Computed values

Formula, Symmetry, Theory, Remark, Result
KCuS, Cmcm, N12, doubtful, hole eff. mass (directional harmonic avg.) 1.312 mₑ
Mg2Cd2HgTe5, #44, r2SCAN meta-GGA, -, hole eff. mass (directional harmonic avg.) 0.283 mₑ
Pb3MgSeTe3, Amm2, HLE16, -, hole eff. mass (directional harmonic avg.) 0.219 mₑ
RbIrSe2, P-3m1, r2SCAN meta-GGA, -, hole eff. mass (directional harmonic avg.) 0.924 mₑ
Pb5GeTe6, #12, r2SCAN meta-GGA, doubtful, hole eff. mass (directional harmonic avg.) 0.115 mₑ
K3Tl2InO6, #12, TASK, doubtful, hole eff. mass (directional harmonic avg.) 1.979 mₑ
LiYTe2, #164, GGA-PBEsol, -, hole eff. mass (directional harmonic avg.) 0.301 mₑ; isotropic shear modulus μ (Hill approximation) 24.86 GPa; Young's modulus (Voigt–Reuss–Hill average) 60.38 GPa; C11 74.37 GPa; C12 24.47 GPa
LiGaF4, Cmmm, r2SCAN meta-GGA, -, hole eff. mass (directional harmonic avg.) 3.144 mₑ
MgGa2SnAs4, #121, GGA-PBEsol, -, hole eff. mass (directional harmonic avg.) 0.072 mₑ; isotropic shear modulus μ (Hill approximation) 29.14 GPa; Young's modulus (Voigt–Reuss–Hill average) 75.08 GPa; C11 83.20 GPa; C12 46.11 GPa; C13 45.83 GPa
YIn2GaN4, #25, r2SCAN meta-GGA, doubtful, hole eff. mass (directional harmonic avg.) 1.402 mₑ
Zn2HgSTe2, Imm2, r2SCAN meta-GGA, -, hole eff. mass (directional harmonic avg.) 0.177 mₑ
BeHg2Te3, #36, r2SCAN meta-GGA, -, hole eff. mass (directional harmonic avg.) 0.172 mₑ